When GaB5N6 in P-62m (-2.4% biaxial strain in the (11-20) plane) is calculated with GFN1-xTB (tight binding) (remark: doubtful: it relaxed to a cell whose proportions differ from the given one's by over 8%), the harmonic average of the effective mass of holes over crystal directions is 1.048 m_0, the elastic strain energy is 10.81 meV atom⁻¹ and the half-trace of the in-plane stress tensor (compression negative) is -7.030 GPa.

We ran TPSS on ZnSO₄ in I4̄ (remark: doubtful) and found that its harmonic average of the effective mass of holes over crystal directions is 4.143 m_0.

When ScCu₂GaO₄ in C2/m is calculated with DFT (LDA) (remark: doubtful), the harmonic average of the effective mass of holes over crystal directions is 5.459 m_0.

When YSc₂InN₄ in R3m (-3.6% biaxial strain in the (0001) plane) is calculated with DFT (r2SCAN), the harmonic average of the effective mass of holes over crystal directions is 0.418 m_0.

When LaTa₃O₉ in C2/m (-1% uniaxial strain along [010]) is calculated with rev-vdW-DF2 (remark: doubtful), the harmonic average of the effective mass of holes over crystal directions is 1.579 m_0.

When ScInCd₂Al₂O₈ in Pm (at 3 GPa) is calculated with DFT-PBE (remark: doubtful), the harmonic average of the effective mass of holes over crystal directions is 4.097 m_0.

When SrCaSn₂O₆ in Pmma (Pmma order with 67% unlike pairs) is calculated with DFT (LDA), the harmonic average of the effective mass of holes over crystal directions is 1.868 m_0, the ω_max(Γ) of the simulation cell is 748.9 cm-1 and the ΔE relative to the Imm2 configuration is 5.091 meV atom⁻¹.

When NaBrF₂ in R3̄m is calculated with PBE+SOC, the harmonic average of the effective mass of holes over crystal directions is 2.877 m_0.